Simulation summary

Within SevenNet-0 (machine-learned potential), Ga₇CCl₁₂ (R-3, No. 148) (at 4 GPa) is found to have a cell volume per atom of 20.7 A^3/atom.